DFT results

| Crystal | Space group | Case | Method | Remark | Result |
|---|---|---|---|---|---|
| hcp Zn | P63/mmc | (10-10) surface, 13.6 Å film | LDA (VWN) | doubtful | electronic DOS in a window of about ±0.4 eV centered on the Fermi energy 0.238 states/eV per atom |
| tetragonal HfNbO4 | No. 88 | - | WC | doubtful | electronic DOS in a window of about ±0.4 eV centered on the Fermi energy 0.620 states/eV per atom |
| Hf2SSe2Te | P3m1 | neutral Hf vacancy (next to 3 Se and 3 Te), 24-atom cell | r2SCAN+D3(BJ) | doubtful | electronic DOS in a window of about ±0.4 eV centered on the Fermi energy 0.167 states/eV per atom |
| TiVO4 | I-4m2 | - | PBE | - | electronic DOS in a window of about ±0.4 eV centered on the Fermi energy 0.430 states/eV per atom; spin polarisation in the vicinity of the Fermi level 92.15 %; maximum local spin moment 1.076 μB |